DFT results

| compound | system | functional | remark | core-level Mo 3d5/2 binding energy (from the Fermi level, calibrated to one measured line) [eV] | core-level Mo 3d5/2 binding-energy shift (relative to the substrate's own line) [eV] |
|---|---|---|---|---|---|
| pristine molybdenum (110) substrate | surface Mo atom (bonded to 10 Mo, and to C of the adsorbate; level with the adsorbate-free surface's top heavy atom) beside intact adsorbed imidazole, adsorbate coverage of 0.89 per nm² | RPBE ΔSCF on r2SCAN+rVV10 geometries | its lab check passed, but had no case like this | 227.65 | -0.24 |